r²SCAN gives GeHo2MgO6 (No. 14) a compression modulus of 186 GPa.
HSE gives MgInF5 (C2/c) a calculated bandgap of 6.93 eV.
r²SCAN predicts that the (0001) surface of FeSn2 (P6222) has a γ_surf of 0.69 J/m².
HSE predicts that ZnMo8O10 (I41md) has a mean free path above which phonons carry half of the heat at 300 K (Boltzmann transport, HSE06) of 107.2 nm and a τ_4ph⁻¹/τ_tot⁻¹ for heat-carrying phonons at T = 300 K (HSE06, Boltzmann equation) of 1.9 %.
r²SCAN+rVV10 predicts that Cu3HgI3 (No. 12) has a density ρ of 6.04 g/cm3, a ΔE vs. competing phases of 113 meV per atom and a cohesive energy E_c of 2.58 eV atom⁻¹.
r²SCAN+rVV10 gives Ca4NdO(BO3)3 (Cm) a ΔE_f of -3.25 eV atom⁻¹.
Boltzmann equation in r²SCAN predicts that CaNb4O10 (No. 1) has a relative coherence contribution to the lattice thermal conductivity at 300 K (r2SCAN) of 15.91 %, a max/min LTC anisotropy at 300 K (DFT-r2SCAN + BTE) of 1.35, a minimum over directions of the lattice thermal conductivity κ_l at 300 K from r2SCAN Boltzmann transport of 2.79 W/m-K, a r2SCAN average phonon linewidth-to-frequency ratio at 300 K of 2.5 % and an average κ_L at 300 K (BTE, r2SCAN) of 3.32 W/m-K.
r²SCAN with independent particles and HSE06's gap, at long wavelengths predicts that O4S3Y4 (No. 38) has a static birefringence Δn (IPA) of 0.466 and an independent-particle refractive index in the long-wavelength limit of 2.29.
r²SCAN, with a whole hole predicts that Ag2AlBS4 (No. 82) (element: B, hole: whole) has an energy of the first inflection in the boron K-edge XANES in the full core-hole (FCH) approximation of 192.3 eV, a position of the lowest-energy peak in the boron K-edge X-ray absorption spectrum calculated with a full 1s core hole of 192.8 eV, a full-core-hole (FCH) B 1s photoabsorption cross section at the lowest-energy peak of 12.593 Mb and a photon energy of the most intense B 1s NEXAFS resonance with a full core hole of 192.8 eV.
r²SCAN predicts that CaF6Ge (No. 148) has a lattice contribution to the thermal conductivity along a at 300 K (Boltzmann transport, r2SCAN functional) of 1.44 W/m-K, a lattice thermal conductivity along the b axis at 300 K (BTE, r2SCAN) of 1.44 W/m-K, a κ_L,c(300 K) from DFT (r2SCAN) + phonon BTE of 1.67 W/m-K, a Λ_50 at 300 K (phonon BTE, r2SCAN) of 2.7 nm, an isotopically pure average lattice thermal conductivity at 300 K (r2SCAN, BTE) of 1.52 W/m-K and a four-phonon contribution to the total scattering rate of heat-carrying phonons at 300 K (BTE, r2SCAN) of 40.6 %.
r²SCAN predicts that CGeNbV (No. 186) (spin-orbit: if heavy) has an electron-phonon resistivity at 300 K along the direction of highest conductivity of 29.43 micro-ohm cm, a resistivity anisotropy ρ_max/ρ_min of 1.05, a phonon-limited resistivity at 77 K from the Ziman formula (r2SCAN, including any spin-orbit correction) of 2.84 micro-ohm cm, a relative increase in electron-phonon resistivity with temperature at 300 K in r²SCAN (spin-orbit correction included, if any) of 0.429 % per K, a τ_Drude (300 K, r2SCAN, SOC-corrected where applicable) of 9.3 fs and a bare plasma frequency from the r2SCAN functional, after any correction for spin-orbit effects of 4.15 eV.
r²SCAN+D4, with independent particles predicts that antimony monophosphide (SbP) (No. 160) has an extinction coefficient κ of the film at a wavelength of 248 nm of 2.44 and a real part of the film's complex refractive index at 248 nm of 1.36.
r²SCAN predicts that CaO6SnTi2 (No. 38) has a density ρ of 4.54 g/cm3 and a cohesive energy E_c of 6.14 eV atom⁻¹.
r²SCAN gives the (01-12) surface plane of GeSc3Te2 (No. 166) a work function Φ of 3.94 eV.
r²SCAN+rVV10 gives Cd2Se4SrZn (No. 82) a ΔE_f of -1.02 eV atom⁻¹.
r²SCAN predicts that Sc3Ag4 (I4/mmm) has a magnetization M of 0.00 μB/atom.